We ran DFT (LDA) on tungsten vanadium sulfide (WVS4) in Pmma (remark: doubtful: it includes the strain energy of another functional's geometry) and found that its energy of formation is -1.04 eV per atom.

When a film, in (100) orientation, of calcium aluminum telluride (CaAl2Te4) (≈12-Å-thick layer with the outermost Te substituted by Se, indices in the ordered crystal's lattice basis) is calculated with MS-B86bl, the electron affinity is 3.49 eV.

When the (11-20) surface of PtNi3Al6 in P3m1 (6.1 Å film) is calculated with DFT-r2SCAN (remark: doubtful), the density of states within about 0.2 eV of the Fermi level is 0.463 states/eV per atom.

When a Nb_{W} center in scandium tungsten fluoride (ScWF6) in Fm-3m (1 out of 4) is calculated with DFT-r2SCAN (remark: doubtful: a missing or small moment may come from starting with too little spin, or none), the density of states within about 0.4 eV of the Fermi level is 0.932 states/eV per atom.

We ran optB86b-vdW on a Sn_{Bi} (q = 0) center in In-Sn-Bi compound InSnBi in P3m1 (cell size N_atoms = 27) and found that its density of states within about 0.4 eV of the Fermi level is 0.546 states/eV per atom.

When a 2D sheet of LiH2N in C2/c (number of layers: 1) is calculated with optB88-vdW, the hole mass (harmonic mean over directions) is 1.226 m_e.

When Ga substituting for Si (next to 3 C and 1 Si) in Ge2SiC in R3m (12.5% Ga) is calculated with SCAN, the density of states within about 0.4 eV of the Fermi level is 0.106 states/eV per atom.

When cobalt niobium germanide (Co2NbGe2) in I4/mmm is calculated with SOGGA, the volume is 13.4 Å³ per atom.